Calculated properties

Calculations on Nb6CoAl2 (P-62m, no. 189) with r2SCAN (remark: metallic, and in good metals electrons carry most of the heat) yield a bulk modulus divided by modulus of rigidity of 2.30, a longitudinal wave velocity of 6.17 km/s, a shear wave velocity of 3.24 km/s, a mean acoustic wave velocity of 3.62 km/s, a Debye temperature of 420 K and an amorphous limit of the lattice thermal conductivity of 1.1 W/m·K.
With r2SCAN, we obtain for Y3CS2 (C2/m, no. 12) (remark: metallic, and in good metals electrons carry most of the heat) a bulk modulus divided by modulus of rigidity of 1.42, a longitudinal wave velocity of 6.50 km/s, a shear wave velocity of 3.92 km/s, a mean acoustic wave velocity of 4.33 km/s, a Debye temperature of 478 K and an amorphous limit of the lattice thermal conductivity of 1.1 W/m·K.
Calculations on K2Ag(CO3)2 (C2/m, no. 12) with r2SCAN yield a bulk modulus divided by modulus of rigidity of 2.30, a longitudinal wave velocity of 3.95 km/s, a shear wave velocity of 2.07 km/s, a mean acoustic wave velocity of 2.32 km/s, a Debye temperature of 284 K and an amorphous limit of the lattice thermal conductivity of 0.76 W/m·K.
With r2SCAN, we obtain for ZrPdAl (P-62m, no. 189) (remark: metallic, and in good metals electrons carry most of the heat) a bulk modulus divided by modulus of rigidity of 2.31, a longitudinal wave velocity of 5.73 km/s, a shear wave velocity of 3.00 km/s, a mean acoustic wave velocity of 3.36 km/s, a Debye temperature of 384 K and an amorphous limit of the lattice thermal conductivity of 0.96 W/m·K.